Computed values

With revTPSS, we obtain for rhombohedral ordered Hf0.5Zr0.5O2 (R-3m) a calculated minimum direct band gap of 3.795 eV.

Calculations on Li2GeWO6 (P4/m) with hybrid DFT (HSE06) yield a calculated minimum direct band gap of 3.613 eV.

With HSE06@PBE, we obtain for BeS3 (P-421m) a calculated minimum direct band gap of 2.910 eV.

With r²SCAN+D3(BJ)-ATM, we obtain for monoclinic Li2In2SeS3 (C2) a calculated minimum direct band gap of 2.534 eV.

Experimentally, Mg0.4Zn0.6O (alloy, wurtzite, P63mc) has an optical gap of 4.35 eV (film, 298 K, direct-gap plot, excitonic edge, barrier layer, optical transmittance). Calculations on rhombohedral ordered Mg0.4Zn0.6O (R3m) (at 4 GPa) with mBJ yield a calculated minimum direct band gap of 3.134 eV.

Calculations on Ba2TiZrO6 (P4/mmm) with hybrid DFT (HSE06) yield a calculated minimum direct band gap of 3.458 eV.

With PBE0, we obtain for triclinic Li2Ga2SiGe3O12 (P1) (on the lattice of Li2Al2SiGe3O12) a calculated minimum direct band gap of 6.028 eV.

Calculations on monoclinic ordered ZrS0.5Se1.5 (C2) (on the lattice of Sn2SSe3) with LAK yield a calculated minimum direct band gap of 2.070 eV.